Calculations on Pnma BaCu2S2(001) on P-3m1 CaMg2Sb2(0001) with r²SCAN+rVV10 yield a dipole potential step across the interface of 1.57 eV.